DFT results

formula; space group; functional; result
BiSb3S6; P21/m; r2SCAN+rVV10; energy separation between the two highest valence bands 0.17 eV
MgFeF5; P21/c; r2SCAN+U; "G-modulus 40.0 GPa; Young's modulus 99.4 GPa; lateral contraction ratio ν 0.24; ρ 3.42 g cm⁻³; hydrostatic bulk modulus 61.7 GPa; elastic anisotropy (universal index) 1.1"
Sc3NiRu2 intermetallic; Cmmm; r²SCAN; "wavelength at the reflectance minimum 440 nm; minimum reflectance of the dip 38 %"
TaAl2 intermetallic; Pnma; r²SCAN; "G-modulus 96.3 GPa; Young's modulus 238 GPa; lateral contraction ratio ν 0.24; ρ 8.13 g cm⁻³; hydrostatic bulk modulus 150 GPa; elastic anisotropy (universal index) 0.28"